Computed values

According to PBE+D3(BJ), GaAlNP (#156) has an E_f of -0.46 eV per atom.